Simulation summary

PBE+U predicts that ErGd2Ni [Pnma, no. 62] has a volume per atom of 26.5 A^3/atom.
rev-vdW-DF2 gives NbVWS8 [Cm, no. 8] (P = 1 GPa) a volume per atom of 25.8 A^3/atom.